DFT results

r²SCAN+rVV10 predicts that K4Sr2TiP4 (No. 9) has a mh* (∥ b) of 3.6 m_0, a mh at 11° to the (001) plane normal of 4.9 m_0 and an effective mass of holes at 11° to the a-axis of 6.8 m_0.
r2SCAN gives BaSiTeO6 (No. 163) a mh (∥ ab) of 5.5 m_0 and a c-axis hole effective mass of 6.2 m_0.
r2SCAN predicts that Na3Pu3TeS8 (No. 166) has a mh (∥ ab) of 45 m_0.
r²SCAN+rVV10 gives GdIrCl6 (No. 5) a hole eff. mass (12° from c) of 1.6 m_0, a hole eff. mass (12° from bc-plane normal) of 2.5 m_0 and a mh* (∥ b) of 14 m_0.
r2SCAN predicts that BaVN2 (No. 64) has a mh* (∥ b) of 1.5 m_0, a hole effective mass along the a axis of 1.7 m_0 and a c-axis hole effective mass of 2.3 m_0.
r2SCAN gives CaHfTeO6 (P-31c) a mh (∥ ab) of 5.5 m_0 and a c-axis hole effective mass of 12 m_0.
r²SCAN+U predicts that GeVO4 (No. 82) has a mh (∥ ab) of 2.5 m_0 and a c-axis hole effective mass of 29 m_0.
r²SCAN+rVV10 predicts that C18H18ClN3O4 (No. 1) has an effective mass of holes at 2° to the a-axis of 6.3 m_0.
r²SCAN+U+rVV10 predicts that CsTlMnCl4 (No. 11) has a mh* (∥ b) of 0.77 m_0 and a hole effective mass along the a axis of 13 m_0.
r²SCAN+rVV10 gives KLiIn2Br8 (No. 119) a mh (∥ ab) of 6.8 m_0 and a c-axis hole effective mass of 1.9 m_0.
r²SCAN+U predicts that MgV3O7 (No. 62) has a c-axis hole effective mass of 22 m_0.
r²SCAN+U+rVV10 predicts that Tl2InTiBr6 (No. 2) has an effective mass of holes at 13° to the b-axis of 2.2 m_0, a hole mass along an axis tilted 23° from [1−10] of 2.5 m_0 and a mh at 9° to the (001) plane normal of 6.9 m_0.